DFT results

[DFT (r2SCAN)] ordered Sc0.5Al0.5ZrN (space group P63/mmc), point defect V_N (q = 0): change in net spin moment caused by a single vacancy = 0.00 μB
[hybrid DFT (HSE06)] ScInO3 (space group R-3): cell volume per atom = 12.2 Å^3/atom